Formula, Space group, Functional, Colour CIELAB (L*), Colour CIELAB (a*), Colour CIELAB (b*), Colour CIELAB (C*)
Ag3ZnAl3, R3m, r²SCAN, 89, 0.00, 0.00, 1
Ti6Ni16Si7 G-phase, -, r²SCAN, 79, 1, 3, 3
Mg2Ni, Fddd, r²SCAN, 80, 1, -8, 8
Pd4Pt3P2, P-1, r²SCAN, 78, 1, 4, 4
YRhSbO, P4/nmm, r²SCAN, 72, -2, 3, 3
ordered NbGe0.5Si0.5Sb, P-4m2, r²SCAN, 76, 0.00, -5, 5
BaPd, P63/mmc, r²SCAN, 69, 2, 6, 7
MnIrCuGa, F-43m, r²SCAN, 77, 0.00, -1, 1
Y3ZrSb4, Cmmm, r2SCAN+rVV10, 71, -2, 4, 5
Mg5RhPd4, P4/mmm, r²SCAN, 83, 0.00, 6, 6
YPd2Zn2, P21/m, r²SCAN, 77, 7, 12, 14
Pd15CuIn4, P4/mmm, r²SCAN, 84, -4, 5, 7
TiNbSi2As2, P4mm, r²SCAN, 76, 0.00, -3, 3
Ho7Rh3, P63mc, r²SCAN, 76, 2, -1, 3
SrLaPd4Si4, P4/mmm, r²SCAN, 75, 8, 17, 19
TiAuZn4, P6/mmm, r²SCAN, 73, 1, 5, 6
CaBiO3, R-3, r²SCAN, 50, -8, 0.00, 8
ordered ZrCuGe0.5Si0.5P, P-4m2, r²SCAN, 75, -1, 2, 2
Ca4Pd3Bi8, P-4m2, r2SCAN+rVV10, 86, -4, 19, 20
LaZn, Pmma, r²SCAN, 82, 0.00, -3, 3
B2 W0.5Mo0.5, Pm-3m, r²SCAN, 79, 1, -1, 1
Ti5Mo, P-1, r²SCAN, 79, 1, 2, 2
LaYMo2C3, Cm, r²SCAN, 71, 0.00, 1, 1
TiFeCo2Ir2Al2, P-4m2, r²SCAN, 79, -2, -1, 2